According to transition-state theory on RPBE, a single Co adatom on the Co_0.75Zr_0.25 surface alloy on Co(0001) (alloyed in the top layer only) (remark: not checked against measurements; the added element's arrangement is assumed; the prefactor is assumed, and may be tenfold off) has an atomic exchange rate per path, adatom with surface atom, at 25 °C of 2.4e-08 s⁻¹, an atomic exchange rate per path, adatom with surface atom, at 100 °C of 0.00032 s⁻¹, an atomic exchange rate per path, adatom with surface atom, at 250 °C of 16 s⁻¹ and an atomic exchange rate per path, adatom with surface atom, at 400 °C of 6600 s⁻¹. At the RPBE-D3//r2SCAN+rVV10 level, ZrCl₄ on fluorinated r-TiO₂(110) with terminal and bridging F densities of 5.2 and 5.2 nm⁻² (associative (non-dissociative) adsorption at 0.87 nm⁻²) (remark: not checked against measurements; depends on the slab's thickness; the surface is metastable, as it has a lower form) shows an adsorption energy, negative when adsorption is favourable of -0.22 eV. At the r2SCAN on HSE06 geometries level, a nitrogen interstitial defect (Nᵢ) in bixbyite indium oxide (Ia-3) (charge 0, spin 1/2, about C1 symmetry, nucleus: In with 6 O at 2.07 to 2.30 Å, 2.99 Å from the atom with the most spin) (remark: the isotropic part lacks core polarization) shows a Fermi contact hyperfine parameter a of ¹¹⁵In of -58.3 MHz and an axial component of the ¹¹⁵In hyperfine tensor, (A∥ − a_iso)/2 of 0.96 MHz. According to optB88-vdW//rev-vdW-DF2, the reaction Ru(Me-amd)(CO)2* → Ru(CO)2* + Me-amd* on Ru(10-15) (Me-amd: N,N'-dimethylacetamidinate) (remark: the same calculation in rev-vdW-DF2 missed its lab check) has an energy barrier for the surface reaction from the adsorbed initial state of 0.16 eV. According to rev-vdW-DF2//r2SCAN+rVV10, tetraisopropoxohafnium adsorbed on a full inhibitor layer of bis(dimethylamino)dimethylsilane (bound by SiMe2(NMe2)2 → SiC4H12N* + C2H6N*; 1.3 per nm²), less one molecule per cell, on bare (110) face of tungsten (1.48 nm² supercell) (remark: not checked against measurements) has a non-dissociative adsorption energy (negative if bound) of -2.41 eV. According to HSE06+D3(BJ), V_S near the a-HfO₂/1L-WS₂ interface (depth 1.5 Å in the WS₂ monolayer from interface 1, 3 W neighbours) (remark: one site in one model; this method missed its lab check) has a Fermi-contact term A_iso for W-183, atom of highest spin density, q = -1 of -17.6 MHz. At the rev-vdW-DF2 level, Ta(CH₃NCH₂) adsorbed on the (10-12) facet of TaSi₂ with Si as the terminating layer shows a shortest interfacial Ta–Si bond, adsorbate Ta to surface Si of 2.55 Å, a minimum Ta(ads)-Ta(surf) bond distance of 2.97 Å, a shortest interfacial C–Si bond, adsorbate C to surface Si of 1.94 Å, a longest intra-adsorbate C-H bond length of 1.11 Å, a tantalum–nitrogen bond length in the adsorbate of 2.00 Å and a longest intra-adsorbate C-N bond length of 1.47 Å. At the ωB97M-V without VV10//ωB97X-D3(BJ) level, gaseous AlH2 (name: aluminium dihydride) shows a permanent electric dipole moment of 0.59 D.